Calculations on an O atom (neighbours Ga at 1.86 Å (which has 4 O), Zn at 2.06 Å (3 O), Zn at 2.09 Å (4 O), In at 2.20 Å (4 O); 6.91 Å from the defect) at an O vacancy (charge +1; the missing O was bonded to 1 In, 1 Ga and 2 Zn; nearest metals Ga at 2.0 Å, In at 2.1 Å, Zn at 2.7 Å, Zn at 2.8 Å and In at 3.3 Å) in amorphous InGaZnO4 of low density (4.75 g/cm³) with LAK on r2SCAN geometries (remark: not checked against measurements; a learned potential made the glass; this form is never the stable one in HSE06) yield an isotropic ¹⁷O hyperfine coupling of -71.2 MHz, a principal ¹⁷O hyperfine value (smallest in size) of -61.8 MHz, a principal ¹⁷O hyperfine value (middle in size) of -62.0 MHz and a principal ¹⁷O hyperfine value (largest in size) of -89.8 MHz.
Calculations on an O atom (neighbours Ga at 1.87 Å (which has 4 O), Ga at 1.88 Å (5 O), Ga at 1.99 Å (4 O); 2.6 Å from the defect) at an O vacancy holding one H (charge 0; as H on metal; the missing O was bonded to 3 Ga; nearest metals Ga at 1.5 Å, Ga at 1.7 Å, Ga at 2.7 Å, Ga at 2.8 Å and Ga at 3.4 Å) in amorphous-phase Ga2O3 with r2SCAN (remark: not checked against measurements; a learned potential made the glass; this form is never the stable one in HSE06) yield an isotropic ¹⁷O hyperfine coupling of -72.1 MHz, a principal ¹⁷O hyperfine value (smallest in size) of -64.4 MHz, a principal ¹⁷O hyperfine value (middle in size) of -64.5 MHz and a principal ¹⁷O hyperfine value (largest in size) of -87.4 MHz.
Calculations on an O atom (neighbours Ga at 1.93 Å (which has 4 O), In at 2.10 Å (3 O), In at 2.10 Å (5 O), Zn at 2.30 Å (5 O); 3.19 Å from the defect) at an O vacancy holding one H (charge 0; as H on metal; the missing O was bonded to 3 In and 1 Zn; nearest metals In at 1.9 Å, In at 2.4 Å, Zn at 2.5 Å, In at 2.6 Å and Zn at 3.6 Å) in amorphous In-Ga-Zn oxide (In:Ga:Zn = 4:2:3) with r2SCAN (remark: not checked against measurements; a learned potential made the glass; it may ionize in a larger cell; this form is never the stable one in HSE06) yield an isotropic ¹⁷O hyperfine coupling of -60.8 MHz, a principal ¹⁷O hyperfine value (smallest in size) of -50.9 MHz, a principal ¹⁷O hyperfine value (middle in size) of -51.0 MHz and a principal ¹⁷O hyperfine value (largest in size) of -80.7 MHz.
Calculations on an O atom (neighbours Ga at 1.85 Å (which has 4 O), Zn at 2.00 Å (5 O), In at 2.24 Å (5 O); 2.35 Å from the defect) at an O vacancy with one H 4.0 Å away (charge 0; as H on metal; the missing O was bonded to 3 In and 1 Ga; the metals nearest to the vacant site are In at 1.8 Å, In at 1.9 Å, In at 2.5 Å, In at 3.3 Å and In at 3.4 Å) in a-In–Ga–Zn–O with cation ratio In:Ga:Zn = 4:1:1 with HSE06 on r2SCAN geometries (remark: not checked against measurements; a learned potential made the glass; it may ionize in a larger cell; this form is never the stable one in HSE06) yield an isotropic ¹⁷O hyperfine coupling of -62.1 MHz, a principal ¹⁷O hyperfine value (smallest in size) of -49.9 MHz, a principal ¹⁷O hyperfine value (middle in size) of -50.3 MHz and a principal ¹⁷O hyperfine value (largest in size) of -86.2 MHz.
With LAK on r2SCAN geometries, we obtain for an O atom (neighbours Ga at 1.83 Å (which has 3 O), Zn at 1.95 Å (4 O), Zn at 1.99 Å (4 O); 2.48 Å from the defect) at an O vacancy holding one H (charge 0; as H on metal; the missing O was bonded to 1 Ga and 2 Zn; nearest metals Zn at 1.8 Å, Zn at 2.1 Å, Zn at 2.7 Å, Ga at 2.7 Å and Zn at 2.8 Å) in a-Ga-Zn-O (cation ratio Ga:Zn = 1:5) (remark: not checked against measurements; a learned potential made the glass; this form is never the stable one in HSE06) an isotropic ¹⁷O hyperfine coupling of -88.0 MHz, a principal ¹⁷O hyperfine value (smallest in size) of -66.0 MHz, a principal ¹⁷O hyperfine value (middle in size) of -67.0 MHz and a principal ¹⁷O hyperfine value (largest in size) of -132 MHz.
Calculations on an O atom (neighbours Ga at 1.89 Å (which has 4 O), Zn at 1.98 Å (4 O), In at 2.13 Å (4 O), Ga at 2.18 Å (5 O); 3.51 Å from the defect) at an O vacancy holding one H (charge 0; as H on metal; the missing O was bonded to 2 In and 2 Ga; nearest metals Ga at 2.0 Å, In at 2.1 Å, Ga at 2.2 Å, In at 2.2 Å and Zn at 3.4 Å) in a-In–Ga–Zn–O with cation ratio In:Ga:Zn = 2:3:1 with HSE06 on r2SCAN geometries (remark: not checked against measurements; a learned potential made the glass; it may ionize in a larger cell; this form is never the stable one in HSE06) yield an isotropic ¹⁷O hyperfine coupling of -90.0 MHz, a principal ¹⁷O hyperfine value (smallest in size) of -80.0 MHz, a principal ¹⁷O hyperfine value (middle in size) of -81.0 MHz and a principal ¹⁷O hyperfine value (largest in size) of -109 MHz.